r²SCAN+rVV10 predicts that the reaction O-H* + Hf(OtBu)4 → O-Hf(OtBu)3* + tBuOH (Hf(OtBu)4 = tetrakis(tert-butoxo)hafnium) at a full inhibitor layer of acetic acid (bound by AcOH + OH* → C2H3O2* + H2O; 3.4 per nm²) on amorphous SiO2 with 4.1 OH per nm² (1.45 nm² cell) (remark: an unconfirmed saddle; one patch of a glass that a learned potential made; the slab has a lower form) has a Bader charge on the reacting H atom in the transition state of 0.63 e and a Bader charge on the reacting Hf atom in the transition state of 2.69 e.
r²SCAN+rVV10 gives the reaction N-H* + Ti(NMe2)4 → N-Ti(NMe2)3* + HNMe2 (first ligand exchange) on β-Si3N4(0001) with 6.0 NH2 and 6.0 NH per nm² (1.50 nm² cell) a Bader charge on the reacting H atom in the transition state of 0.49 e and a Bader charge on the reacting Ti atom in the transition state of 2.08 e.